Q: What does DD-r²SCAN give for the O self-interstitial next to a Hf atom occupying an In lattice site in InGaZnO4 [No. 10] (cation-ordered structure, lowest-energy configuration for each charge state) (remark: the supercell may bias an open shell's anisotropy; not checked against measurements)?
A: The minimum principal component of the elastic dipole tensor, charge state +2, Fermi level at the valence band maximum (positive for expansion) is 4.3 eV, the elastic dipole tensor, middle principal component, q = +2, EF at VBM, positive if the defect expands the lattice is 12.4 eV and the maximum eigenvalue of the elastic dipole tensor Pij for q = +2 and EF = E_VBM (positive = expansive) is 27.9 eV.

Task: estimate the HSE06 on r²SCAN geometries result for an O atom (bonded to 2 Ga and 1 Zn at 1.83 to 2.28 Å) in amorphous indium gallium zinc oxide with an atomic ratio of In:Ga:Zn = 1:2:1 (pristine structure from quench run 2) (remark: such values missed their lab check; a learned potential made the glass; the sign means little, as η is near 1).
Answer: ¹⁷O quadrupole coupling C_Q (eQV_zz/h) 4.33 MHz

Q: What does rev-vdW-DF2 give for fluorine adatom on free-standing single-layer 1T-HfSe2 (remark: depends on the cell's size; not checked against measurements)?
A: The E_form (neutral, from F2 gas) is -2.40 eV.

Task: estimate the r²SCAN+rVV10 result for a shorted FeCAP made of (001)-oriented Pca21 ZrO2 and V(110) electrodes (8 cation planes thick, bcc V strained to fit the film, abrupt single-domain model, polarization counted from cubic fluorite, at the interface that the polarization points away from) (remark: not checked against measurements).
Answer: vertical distance between the outermost film cations and the electrode's surface plane 2.70 angstrom, rumpling of the electrode's first atomic plane 0.28 angstrom, Bader charge summed over the near half of the electrode, per interface area 4.64 e/nm², mean Bader charge on the outermost oxygen atoms of the film -1.36 e and max. height of film O above the film's terminating cation layer 1.44 angstrom

Q: What does HISS give for an Al atom occupying a Si lattice site in beta-Si3N4 (spin magnetic moments of 1 and 0 μB in charge states 0 and -1, respectively) (remark: this method missed its lab check)?
A: The charge-state transition level (1-/0) referenced to the VBM is 1.02 eV and the charge-state transition level (1-/0) under the CBM is 5.61 eV.

Task: estimate the r²SCAN result for the MnP-type NiSi(010) / Si-terminated fluorite NiSi2(111) junction (bottom-up sequence, lattice matching 4:9 (surface cells), largest strain 1.7%, in-plane rotation of close-packed rows 13° per successive crystal) (remark: this method missed its lab check; an idealized interface).
Answer: work of adhesion between NiSi (bottom) and NiSi2 (top) 2.13 J/m^2

Task: estimate the r²SCAN+rVV10 result for a free-standing (011) film of 12 cation layers cut from polar orthorhombic (Pca21) Hf0.5Zr0.5O2 (polar axis c, Hf and Zr in alternate planes, 1×2 cell, with 1 × (O²⁻ added on the positive face and O²⁻ taken off on the negative face) per 75 Å² cell) (remark: not checked against measurements).
Answer: effective coordination number CN_eff for cation plane 7, starting from the surface with positive polarization charge 6.8, effective coordination number CN_eff for cation plane 8, starting from the surface with positive polarization charge 6.8, effective coordination number CN_eff for cation plane 9, starting from the surface with positive polarization charge 6.8, effective coordination number CN_eff for cation plane 10, starting from the surface with positive polarization charge 6.6, effective coordination number CN_eff for cation plane 11, starting from the surface with positive polarization charge 6.4 and effective coordination number CN_eff for cation plane 12, starting from the surface with positive polarization charge 5.0

Q: What does RPBE ΔSCF on r²SCAN+rVV10 geometries give for a Hf atom (bonded to 3 N and 5 C, and to 2 O of the surface) of intact adsorbed HfCp(NMe2)3 on Mo(110) surface with a 1/2 ML (2×1) oxygen overlayer in threefold sites (adsorbed at an areal density of 0.89/nm²) (remark: its lab check passed, but had no case like this; its calibration, in a metal, may not carry over; at best metastable, as a reacted form is lower; less sure for a transition metal in a compound)?
A: The binding energy Eb of the hafnium 4f7/2 level with respect to the Fermi energy after calibration to one experimental line is 16.21 eV.

Q: What does DD-r²SCAN give for a vacancy of O next to interstitial H in hexagonal La2O3 [P-3m1] (in its lowest form at each charge) (remark: the supercell may bias an open shell's anisotropy; not checked against measurements)?
A: The minimum principal component of the elastic dipole tensor, charge state -3, Fermi level at the valence band maximum (positive for expansion) is 6.1 eV, the elastic dipole tensor, middle principal component, q = -3, EF at VBM, positive if the defect expands the lattice is 13.2 eV and the maximum eigenvalue of the elastic dipole tensor Pij for q = -3 and EF = E_VBM (positive = expansive) is 13.2 eV.

Task: estimate the r²SCAN with HSE06 band edges result for interstitial Ta in B-Nb2O5 [C2/c] (remark: a lower state may be missing; a charge may not be stable; a further charge may be stable; the guest may have taken a host atom's site).
Answer: lowest stable charge state 1 e

Task: estimate the RPBE-D3//r²SCAN+rVV10 result for bare 4H-SiC(11-20) with adsorbed H2S (coverage 0.93 per nm², reacted: split into SH (on Si) and H (on C), 1 S-H bond opened) (remark: the same calculation in r2SCAN+rVV10 missed its lab check; other products may be lower).
Answer: energy of reactive adsorption from the gas phase, negative for exothermic adsorption -2.89 eV

Task: estimate the transition-state theory on ωB97M-V//r²SCAN+rVV10 result for the reaction Ru(C5H5)* + H2 → RuH(C5H5)* + H* (with that H on an atom that held the fragment) on amorphous SiO2 with 4.1 OH per nm², carrying the product of O-H* + RuCp2 → O-Ru(C5H5)* + CpH (1.45 nm² slab cell, gas phase at 10 Pa) (remark: not checked against measurements; one patch of a glass that a learned potential made; the precursor's own reaction is doubtful; the product can fall back, so it assumes a further step that takes 1 s; the slab has a lower form).
Answer: log10 of the net turnover frequency in s⁻¹ at 150 °C, neglecting competing reactions -17.0, log10 of the net turnover frequency in s⁻¹ at 250 °C, neglecting competing reactions -15.8, log10 of the net turnover frequency in s⁻¹ at 350 °C, neglecting competing reactions -15.0 and log10 of the net turnover frequency in s⁻¹ at 450 °C, neglecting competing reactions -14.4

Task: estimate the r²SCAN on r²SCAN+rVV10 geometries result for a Cl atom (bonded to 3 Co of the surface; one of 2 alike) of the adsorbed product of the step MoO2Cl* → MoO2* + Cl* (earlier: MoO2Cl2 dissociates at its bond to Cl) on clean Co(0001) (adsorbed at an areal density of 1.19/nm²) (remark: the product may have lower forms).
Answer: ground-state q_Bader(Cl) -0.53 e, Bader atomic charge q(Cl) in the core-hole final state, hole charge counted -0.03 e, screening electrons gained by the adsorbate with the core hole (Bader count, which overstates charge transfer) 0.58 and range of initial-state Cl 2p3/2 core-level shifts among like atoms (max − min) 0.08 eV

Task: estimate the PBE0-D3(BJ)//ωB97X-D3(BJ) result for the gas-phase ion-pair formation e⁻ + Co(CO)2(NO)(NCMe) → Co(CO)2(NO)⁻ + MeCN⁺ + e⁻ (NCMe: acetonitrile) (remark: not checked against measurements).
Answer: minimum energy thermochemically required for the reaction at 0 K 10.99 eV

Q: What does LAK + Landauer transport give for Mg solute at the (10-11)[1-210] STGB in hcp Ru (dopant on Ru site, 1.52 dopant atoms/nm²) (remark: the same calculation in r2SCAN missed its lab check on pure metals' clean boundaries; may not be converged)?
A: The solute-induced increase in specific grain boundary resistance is 0.202 fΩ m², the specific resistance is 0.490 fΩ m², the average electron reflection coefficient is 44.4 % and the Landauer G/A is 0.9060 ×10¹⁵ S/m².

Q: What does r²SCAN give for an Y atom occupying a Li lattice site in ferroelectric LiNbO3 [No. 161]?
A: The unpaired electron count at charge +2 is 0.0 and the unpaired electron count at charge +1 is 1.

Task: estimate the HSE result for an O vacancy next to an Al atom occupying a Si lattice site in Si2N2O [No. 36] (charge 0, spin 1/2, about C1 symmetry, nucleus: O with 2 Si at 1.62 to 1.63 Å, 3.72 Å from the atom with the most spin, mean of 2 alike) (remark: this charge is never the stable one).
Answer: ¹⁷O Fermi contact term -4.04 MHz, ¹⁷O axial hyperfine parameter b with A∥ = a + 2b -0.47 MHz, ¹⁷O quadrupole coupling constant -5.42 MHz, asymmetry of the EFG tensor 0.08, spin density integrated over the atom's Voronoi cell 0.003 electrons and p-orbital spin population in the atom's PAW sphere 0.002 electrons

Task: estimate the LAK + Boltzmann transport with a constant mean free path result for MoAs2 [No. 12] (crystal structure from r²SCAN, cell edges b, c, a in order of increasing length) (remark: not checked against measurements).
Answer: Δρ⊥/ρ0 (orbital, averaged over three axes, Bλ = 100 T·nm) 0.88 %, Δρ⊥/ρ0 (orbital, averaged over three axes, Bλ = 1000 T·nm) 37 %, longitudinal orbital magnetoresistance Δρ/ρ at Bℓ = 100 T nm, averaged over three axes 0.47 % and longitudinal orbital magnetoresistance Δρ/ρ at Bℓ = 1000 T nm, averaged over three axes 16 %

Task: estimate the HSE06 (partly with r²SCAN force constants) + T-matrix and Boltzmann transport result for a H atom occupying a P lattice site in GaP (1E20 defects/cm3 of charge +2, H relaxes away from the ideal site, phonon scattering by carriers not included) (remark: the same calculation in r2SCAN missed its lab check on dopants that give free carriers; the defect's scattering is probably a little low; rough, as an atom is too loosely held to be harmonic).
Answer: κ_lat(200 K) 34.3 W/m-K, κ_lat(400 K) 20.5 W/m-K and κ_lat(600 K) 15.2 W/m-K

Q: What does GGA-PBEsol give for wurtzite-structure GaN with 33.3% of its cation sites occupied by Y ((0001) layer biaxially strained by 0%, one Ga32Y16N48 quasirandom cell, no configurational averaging) (remark: not checked against measurements)?
A: The piezoelectrically stiffened longitudinal sound velocity along the c axis is 6.34 km/s.

Task: estimate the r²SCAN on r²SCAN+rVV10 geometries result for a t-HfO2 (101) slab in vacuum (P42/nmc, 5 cation layers) (hkl in the 3.6 × 3.6 × 5.2 Å cell setting, NH-for-O substitution at 4 per 45 Å² on each face) (remark: not checked against measurements).
Answer: polymorph energy of the bulk from which the slab was cut, measured from the monoclinic (P21/c) bulk 147.5 meV per cation

Q: What does B2GP-PLYP-D3(BJ)//ωB97X-D3(BJ) give for the gas-phase dissociative electron attachment e⁻ + Si(OtBu)2 → Si(OtBu) + OtBu⁻ (remark: not checked against measurements)?
A: The minimum energy thermochemically required for the reaction at 0 K is 3.00 eV.

Q: What does rev-vdW-DF2 give for an ordered monolayer of the phosphonic acid C11H25O3P (R-PO(OH)2 → RPO3H* + H*, R = undecyl, H* on a surface anion) on bare Cu2O(111) (3.23 molecules per nm², 1 per cell) (remark: a non-stoichiometric surface may be more stable; includes a rearrangement of the surface)?
A: The N_gauche in the tails is 0 per cell, the average number of bonds to the surface is 1 per molecule and the O–Cu adsorption bond length (O of the molecule, Cu of the surface) is 1.85 angstrom.

Task: estimate the r²SCAN+rVV10 result for the reaction Si-CH3 + HBr → Si-Br + CH4 of one molecule with one Si-CH3 bond in hydrogenated amorphous SiCN with 39 atomic percent hydrogen (simulated as Si36N22C28H54) (at one 1.87 Å bond picked for a low product, with the attacked Si bonded to 2 N and 2 C, and the leaving C to 3 H and 1 Si at angles of 110°, 111° and 113° to the bond, in the product) (remark: the glass is a bond-switching model).
Answer: Bader atomic charge Q of the attacked silicon centre 2.90 e and Bader charge q of the Br from the incoming molecule -0.73 e

Q: What does a collision-limit estimate on PBE0-D3(BJ) give for the gas-phase reaction W(OEt)6 → W(OEt)5 + OEt (remark: not checked against measurements)?
A: The log10 of the upper-bound first-order rate constant (s⁻¹) in the high-pressure limit at 200 °C is -11.7, the log10 of the upper-bound first-order rate constant (s⁻¹) in the high-pressure limit at 300 °C is -6.0 and the log10 of the upper-bound first-order rate constant (s⁻¹) in the high-pressure limit at 400 °C is -2.0.

Q: What does RPBE//rev-vdW-DF2 give for the elementary step SiF2I* → SiFI* + F* over the silicon-terminated (021) facet of C49-phase TiSi2 (axis convention a < c < b) (remark: a pose with a barely broken bond is lower)?
A: The forward activation barrier from the adsorbed reactant is 0.75 eV.

Q: What does HSE06-D3(BJ)//r²SCAN+rVV10 give for the reaction Al* + 3 F* + THF(g) → Al vacancy + AlF3(THF)(g) at a top Al atom (originally bonded to 3 O and 3 F) on fluorinated alpha-Al2O3(0001), 15.3 F/nm² (1.37 nm² surface cell) (remark: not checked against measurements)?
A: The ΔE_rxn per atom removed (overall reaction) is 2.92 eV.

Q: What does PBE0-D3(BJ)//ωB97X-D3(BJ) give for H-atom loss on electron ionization of gaseous MnH(CO)4 (products: Mn(CO)4⁺ + H + 2 e⁻) (remark: not checked against measurements; a ground state's spin is unsure)?
A: The minimum energy thermochemically required for the reaction at 0 K is 9.64 eV.

Task: estimate the B2GP-PLYP-D3(BJ)//ωB97X-D3(BJ) result for the gas-phase dissociative electron attachment e⁻ + Si(vinyl)3 → Si(vinyl)2⁻ + C2H3 (remark: not checked against measurements).
Answer: minimum energy thermochemically required for the reaction at 0 K 2.06 eV

Task: estimate the r²SCAN-D4/SMD//B3LYP-D4 result for the aqueous cleavage of the Si-O bond of Si(OH)2-O in the ring Si(OH)2O(SiH2O)4 (a cluster model of SiO2) by water (helped by H3PO4) (3 additional explicit water molecules, 1 M etchant, associative mechanism) (remark: this method missed its lab check; in ωB97M-V/SMD it lies below a neighboring minimum, so is no barrier from that side).
Answer: relative free energy of the second transition structure (H transfer) at 25 °C, with the sum of the isolated reactants set to zero 74.7 kJ/mol

Task: estimate the harmonic transition-state theory on rev-vdW-DF2 result for the reaction Hacac* → acac* + H* on Al-terminated RuAl(100) (Hacac: acetylacetone (enol), acac: acetylacetonate) (remark: this method missed its lab check on barriers).
Answer: log₁₀ of the forward rate constant kf (s⁻¹) at 200 °C 2.1, log₁₀ of the forward rate constant kf (s⁻¹) at 300 °C 4.0, log₁₀ of the forward rate constant kf (s⁻¹) at 400 °C 5.4, log10 kb (s⁻¹ per site, unit coverages) at 300 °C 2.0 and log₁₀ of the surface reaction probability per collision from the gas phase at 300 °C 0.0

Task: estimate the r²SCAN+rVV10 result for individual Ag atom on a free-standing 1H-MoSe2 membrane with a hole of one Mo atom and the six Se atoms bonded to it (relaxed adsorption geometry).
Answer: QB(Ag) -0.21 e, m_Hirshfeld(Ag) 0.11 μ_B, total magnetisation 5 μ_B and nearest-neighbour Ag–Mo distance 3.09 angstrom